ScRhCuAl [F-43m], (110) surface, 13.1 Å film
functional: HISS
remark: doubtful: it includes the strain energy of another functional's geometry
surface energy: 1.5 J/m2

Cs2Al2P2S [C2/m], (010) surface, 5.9 Å film
functional: r2SCAN+SOC
surface energy: 0.5 J/m2

rhombohedral Ca₄Ga₂Al (0001) surface [#166], 16.7 Å slab
functional: DFT-r2SCAN
surface energy: 0.5 J/m2

tetragonal ZrPdIn₂ (110) surface [#123], 4.5 Å slab
functional: DFT-HSE06
remark: doubtful: it includes the strain energy of another functional's geometry
surface energy: 1.2 J/m2

Ba2CuZn [R3m], (11-20) surface, 4.5 Å film
functional: MACE-MPA-0 (machine-learned potential)
surface energy: 0.4 J/m2

tetragonal NbCuAl (100) surface [#107], 7.2 Å slab
functional: MACE-MPA-0 (machine-learned potential)
surface energy: 1.9 J/m2

monoclinic LaCu₂F₆ (010) surface [#12], 6.1 Å slab
functional: DFT-HSE06
remark: doubtful: it includes the strain energy of another functional's geometry
surface energy: 0.3 J/m2

hexagonal Mn₄AlSnC₂ (11-20) surface [#187], 5.9 Å slab
functional: HISS
remark: not the ground state; doubtful: it includes the strain energy of another functional's geometry
surface energy: 1.2 J/m2

tetragonal Cs₂AgCuBr₆ (100) surface [#139], 11.1 Å slab
functional: MACE-MPA-0 (machine-learned potential)
surface energy: 0.1 J/m2

BeSnSb2 [I-42d], (110) surface, 6.4 Å film
functional: rev-vdW-DF2
remark: doubtful: it includes the strain energy of another functional's geometry
surface energy: 0.7 J/m2

Y5TeSe5 [C2/m], (100) surface, 12.2 Å film
functional: DFT-PBEsol
surface energy: 1.3 J/m2

RaAs2O6 [P-31m], (10-11) surface, 3.5 Å film
functional: DFT-r2SCAN
surface energy: 0.4 J/m2